{"compound": "NiCoAs", "space_group": "#62", "method": "TPSS", "remark": "doubtful: it includes the strain energy of another functional's geometry", "energy relative to the P-62m structure [meV/atom]": -45.67}
{"compound": "Zn5Ag", "space_group": "#65", "method": "LAK", "remark": "doubtful: it includes the strain energy of another functional's geometry", "energy relative to the P-62m structure [meV/atom]": 45.24}
{"compound": "SnIrHf", "space_group": "#62", "method": "LAK", "remark": "doubtful: it includes the strain energy of another functional's geometry", "energy relative to the P-62m structure [meV/atom]": 204.3}
{"compound": "SnAuSc", "space_group": "#62", "method": "WC", "remark": "doubtful: it includes the strain energy of another functional's geometry", "energy relative to the P-62m structure [meV/atom]": 2.77}
{"compound": "RuHfGe", "space_group": "#46", "method": "r2SCAN-L", "remark": "doubtful: it includes the strain energy of another functional's geometry", "energy relative to the P-62m structure [meV/atom]": -14.30}
{"compound": "InCa2", "space_group": "#36", "method": "MACE-MPA-0 (machine-learned potential)", "remark": "doubtful: it relaxed to a cell whose proportions differ from the given one's by over 8%", "energy relative to the P-62m structure [meV/atom]": 90.64}
{"compound": "KS", "space_group": "#194", "system": "starting from the wurtzite structure", "method": "AM05", "remark": "doubtful: it includes the strain energy of another functional's geometry", "energy relative to the P-62m structure [meV/atom]": 736.3}